Ti2CN [I41/amd], H trapped at a vacancy of C, H next to 6 Ti, one N atom moved from its own site to a site of C by RPBE on rescaled r²SCAN geometries (remark: not checked against measurements; the lone vacancy reconstructs, with one N atom moved from its own site to a site of C) → ZPE-uncorrected E_bind(H_i–vacancy) with attraction taken as positive 1.99 eV, trapping energy of interstitial hydrogen at the vacancy (positive if trapping is favourable, including r2SCAN zero-point energy) 2.15 eV
RP-phase Ca2TiO4, stress-free, space group Pbca by r²SCAN+rVV10 (remark: not checked against measurements) → mean Ca–X distance (X = bonded atom) 2.409 Å, shortest nearest-neighbour bond length at Ca sites 2.263 Å, effective CN of Ca atoms 6, max. Ca displacement from ideal site 0.18 Å, mean Ti–X distance (X = bonded atom) 1.947 Å, shortest nearest-neighbour bond length at Ti sites 1.937 Å
amorphous SiCN:H dielectric whose H atomic fraction is 39% (represented by Si36N22C28H54), reaction Si-C + HBr → Si-Br + H-C of one molecule with one Si-C bond, one bond selected for low ETS, r = 1.92 Å, θ(Si–C–X) = 93°/102°/146°, nearest neighbors of attacked Si: 2 N and 2 C, of leaving C: 1 H and 3 Si by rev-vdW-DF2 on r²SCAN+rVV10 geometries (remark: not checked against measurements; the glass is a bond-switching model) → initial-state energy (molecule next to the bond) referenced to the free gas and the bare glass -0.54 eV
c-In2O3, iron substituting for indium, charge 0, spin 5/2, on the In site with 6 O at a mean 2.19 Å, about C2 symmetry, nucleus: In with 6 O at 2.12 to 2.24 Å, 3.35 Å from the atom with the most spin, mean of 2 alike by DD-PBE0 on HSE06 geometries → site spin magnetisation (Voronoi-cell integration) 0.001 electrons
GaN, vacancy–boron complex (V_Ga–B_Ga), charge -2, spin 1/2, about C1 symmetry, nucleus: Ga with 4 N at 1.92 to 2.00 Å, 3.26 Å from the atom with the most spin by PBEsol on HSE06 geometries (remark: the isotropic part lacks core polarization) → isotropic hyperfine parameter a(⁶⁹Ga) -4.98 MHz, dipolar hyperfine coupling T(⁶⁹Ga) (A∥ = A_iso + 2T) 0.49 MHz
cyclo[C(C(C)(CH3))CHCHC(CH2)CHCH]_ad → cyclo[C(C(C)(CH2))CHCHC(CH2)CHCH]_ad + H_ad on the (0001) surface of Ru by r²SCAN+rVV10//rev-vdW-DF2 (remark: not checked against measurements) → ΔrE for separately adsorbed species 0.02 eV
4H-SiC, magnesium substituting for silicon, 4H polytype, charge 0, spin 1, on the quasi-cubic site of Si, about Cs symmetry, nucleus: Mg with 4 C at 2.06 to 2.15 Å, part of the defect, 2.15 Å from the atom with the most spin by PBEsol on HSE06 geometries (remark: the isotropic part lacks core polarization) → A_iso(²⁵Mg) 2.65 MHz, dipolar hyperfine constant b(²⁵Mg) with A∥ = a + 2b 1.26 MHz
perovskite SrTiO3 with 1 Hf for Ti in 4 formula units, (111) film at 0% biaxial strain, space group P1, pseudocubic axes a ≤ b ≤ c by r²SCAN+rVV10 (remark: not checked against measurements; for one orientation of the dopants; the cell is polar, so this may be a frozen ferroelectric's response; omits the quantum motion that keeps real SrTiO3 non-polar; includes local shifts around the defects) → ionic polarisation (point-charge model, formal valences) 10.7 μC/cm²
amorphous Si3N4 with 4.3 NH2 and 4.3 NH per nm², Mo(CO)6 adsorbed on a full inhibitor layer of 1,2,4-triazole (bound by triazole + NH2* → C2H2N3* + NH3; 3.4 per nm²), less one molecule per cell,, 1.16 nm² cell by transition-state theory on rev-vdW-DF2//r²SCAN+rVV10 (remark: not checked against measurements; one patch of a glass that a learned potential made; the slab has a lower form; with estimated vibrations) → activation energy of non-dissociative desorption at 250 °C (Arrhenius) 0.50 eV, log10[k_des,mol (s⁻¹)] at 150 °C 10.5, log10[k_des,mol (s⁻¹)] at 250 °C 11.6, log10[k_des,mol (s⁻¹)] at 350 °C 12.4
the gas-phase reaction HN(CH3)2 → CH3NH + CH3 by r²SCAN-D4//PBE0-D3(BJ) → reaction enthalpy at 298 K 303.4 kJ mol⁻¹
α-cristobalite SiO2(101) slab with single (Q3) silanols at a coverage of 4.9 nm⁻², surface O atom (bonded to Si, and to Si of the adsorbate; level with the adsorbate-free surface's top heavy atom) beside the adsorbed product of the step O-SiMe2(NMe2)* + O3 → O-SiMe2(NMeCH2-OOOH)* (earlier: SiMe2(NMe2)2 binds at O-H and loses NMe2 as HNMe2), at a coverage of 0.61/nm² by r²SCAN+rVV10 (remark: the product may have lower forms) → d_O-Si 1.61 Å, O–Si bond length to the adsorbate 1.64 Å
reaction NiCp(NO)* + H* → Ni(NO)* + CpH* on Ni/Si-terminated NiSi(111) by RPBE//rev-vdW-DF2 (remark: this method puts whole depositions too far uphill) → ΔrE for separately adsorbed species -0.23 eV
dissociation of gaseous C2H3Cl into CHCl and CH2, parent molecule: chloroethylene by CCSD(T)//ωB97X-D3(BJ) (remark: not checked against measurements; a ground state's spin is unsure; spin-contaminated) → bond dissociation energy (BDE) at 0 K 7.03 eV
electron-impact ion-pair formation from gas-phase AsH(NH2) yielding AsH⁺ and NH2⁻ by PBE0-D3(BJ)//ωB97X-D3(BJ) (remark: not checked against measurements) → thermochemical reaction threshold ΔE(0 K) 11.83 eV
GaAs, gold interstitial defect, Δμi = 0 for all elements, relative to the elemental phases by rev-vdW-DF2 with HSE06 band edges (remark: a lower state may be missing; not checked against measurements) → defect formation energy with EF halfway between the VBM and CBM 2.57 eV, preferred defect charge q with the electron chemical potential at mid-gap 1 e
Sn substituting for Se in free-standing monolayer InSe by HSE06 (remark: such sites, shapes and spins missed their lab check) → total magnetic moment (spin only) in charge state 0 0.0 Bohr magnetons, nearest-neighbor Sn–Se distance in charge state 0 2.73 Å, Bader partial charge on the Sn atom, cell charge 0 0.04 e, total magnetic moment (spin only) in charge state -1 1 Bohr magnetons, nearest-neighbor Sn–In distance in charge state -1 2.75 Å, Bader partial charge on the Sn atom, cell charge -1 -0.12 e
isolated Bi atom on substrate-free 1H-WS2 single layer with two side-by-side through-thickness S divacancies by HSE06+rVV10 on r²SCAN+rVV10 geometries (remark: the same calculation in r2SCAN+rVV10 missed its lab check; a lower state that displaces an atom of the sheet isn't counted) → Eb at the lowest-energy site, relative to the free atom (positive = bound) 3.28 eV, energy relative to an adatom on the pristine sheet at its deepest site -2.96 eV
amorphous phase of In-Ga-Zn-O with 4:1:1 cation stoichiometry, O atom (bonded to 1 In, 1 Ga and 2 Zn at 1.85 to 2.32 Å), defect-free, melt-quenched sample 3 by LAK on r²SCAN geometries (remark: such values missed their lab check; a learned potential made the glass) → C_Q(¹⁷O) -3.06 MHz
AlB2-type ZrB2, crystal structure from r2SCAN by r²SCAN + SOC + Boltzmann transport with a constant mean free path (remark: the same calculation in r2SCAN missed its lab check) → normal Hall coefficient at 295 K (low field along a, negative for n-type conduction) -19.3 ×10⁻¹⁰ m³/C, normal Hall coefficient at 295 K in a weak magnetic field parallel to c (negative for n-type conduction) -12.3 ×10⁻¹⁰ m³/C, low-field ordinary Hall constant at 295 K, averaged over field directions (positive if hole-like) -17.0 ×10⁻¹⁰ m³/C
polar orthorhombic HfO2 (space group 29) with cation-site Mg at 3.12% and compensating O vacancies on 1.56% of the O sublattice, film orientation (111), +1% biaxial strain, Hf31MgO63 simulation cell, one quasi-random structure by HSE06 on r²SCAN+rVV10 geometries (remark: not checked against measurements) → calculated VBM–CBM gap (counting any defect levels) 5.36 eV
CO/Co(0001) adsorption system by detailed balance with unit sticking on optB88-vdW//rev-vdW-DF2 (remark: the same calculation in rev-vdW-DF2 missed its lab check on binding energies) → log10 of the desorption rate constant in s⁻¹ at 200 °C -2.0, log10 of the desorption rate constant in s⁻¹ at 300 °C 1.0, log10 of the desorption rate constant in s⁻¹ at 400 °C 3.2
Ca vacancy on the Ca/Si-terminated (001) surface of CrB-type CaSi, bulk-terminated surface by RPBE (remark: the same calculation in r2SCAN missed its lab check on pure metals' adatoms; its lowest form is Si vacancy plus Si on Ca's site; a lower path may exist; this ideal face wouldn't be stable in equilibrium) → hopping barrier across [100] 2.04 eV, diffusion barrier across [100] measured from the lowest-energy metastable state on the pathway 1.51 eV
gas-phase dissociative ionization e⁻ + WPhF5 → WF5 + Ph⁺ + 2 e⁻ by r²SCAN-D4//ωB97X-D3(BJ) (remark: not checked against measurements) → thermochemical reaction threshold ΔE(0 K) 10.87 eV
AlN, chlorine substituting for nitrogen, -1 charge state, S = 1/2, symmetry close to Cs by HSE06 → sum of Al atomic spin populations 0.67 electrons, sum of Cl atomic spin populations 0.07 electrons, sum of N atomic spin populations 0.26 electrons
an extra Li atom in amorphous SrTiO3, charge +1, Fermi level at mid-gap, mean over cells' lowest sites by r2SCAN (remark: not checked against measurements; a learned potential made the glass) → solution energy relative to bulk Li -2.54 eV, insertion energy relative to an isolated Li atom -4.12 eV
conversion of adsorbed CHCHCHC and adsorbed oxygen into adsorbed CCHCHC and adsorbed OH on Mo(110) by RPBE//rev-vdW-DF2 (remark: not checked against measurements) → ΔrE for separately adsorbed species 0.80 eV
hydroxylated anatase TiO2(001) with a terminal OH coverage of 4.7 per nm², in which 4.7 OH per nm² have been replaced by Cl, reaction OH(surface) + 1/2 Cl2(g) → Cl(surface) + 1/2 O2(g) + 1/2 H2(g), 1.28 nm² surface cell by RPBE//r²SCAN+rVV10 (remark: not checked against measurements) → coverage-averaged reaction energy, 0 → this coverage 1.53 eV
surface of amorphous Al2O3, initially clean, with HCl adsorbed at an areal density of 9.9 nm⁻², 1.11 nm² surface cell by HSE06//r²SCAN+rVV10 (remark: a rebuilt layer, which a real surface needn't reach; one patch of a glass that a learned potential made) → valence band maximum of the slab's upper half relative to vacuum -8.96 eV, vacuum-referenced CBM projected on the upper half of the slab -3.15 eV
dissociation of adsorbed CH3CH2CH2N(CH3)CH3 into CH3CHCH2N(CH3)CH3* and H* on Al-terminated θ-CuAl2(001) by harmonic transition-state theory on r²SCAN+rVV10//rev-vdW-DF2 (remark: the same calculation in rev-vdW-DF2 missed its lab check on barriers) → log10 of the forward rate constant in s⁻¹ at 200 °C 0.6, log10 of the forward rate constant in s⁻¹ at 300 °C 2.6, log10 of the forward rate constant in s⁻¹ at 400 °C 4.0, log10 of the reverse rate constant in s⁻¹ at 300 °C, per site at unit coverages 2.5, log₁₀ of the surface reaction probability per collision from the gas phase at 300 °C -6.1
amorphous InGaZnO4 with 6.9 OH/nm², reaction O-H* + O-ZnEt* → (O)2Zn* + C2H6 (later ligand exchange; following O-H* + ZnEt2 → O-ZnEt* + C2H6; the grafted Zn is bonded to two O of the surface), 1.16 nm² surface cell by r²SCAN+rVV10 (remark: this method missed its lab check on barriers; a higher saddle may lie on the way; may be largely strain; one patch of a glass that a learned potential made) → forward activation energy 1.72 eV, Eb,rev referenced to the adsorbed products 0.91 eV
gaseous BMe2(OEt) by PBE0-D3(BJ) → B-C bond length (central atom to ligand) 1.576 Å, B-O bond length (central atom to ligand) 1.361 Å, intrinsic atomic orbital partial charge on the central boron 0.49 e, atoms-in-molecules (AIM) charge of the central B atom 2.12 e
amorphous phase of In-Ga-Zn-O with 1:4:1 cation stoichiometry, Ga atom (neighbours O at 1.79, 1.83, 1.88 and 1.90 Å; nearest metal Ga at 2.91 Å; 2.97 Å from the defect) at interstitial H (charge +1; as a hydroxyl; nearest metals Ga at 2.4 Å, Ga at 2.6 Å, In at 2.6 Å, Ga at 2.8 Å and Ga at 2.9 Å) by HSE06 on r²SCAN geometries (remark: such values missed their lab check; a learned potential made the glass; includes a lasting rearrangement of the glass) → C_Q(⁷¹Ga) 22.6 MHz, EFG asymmetry parameter η 0.29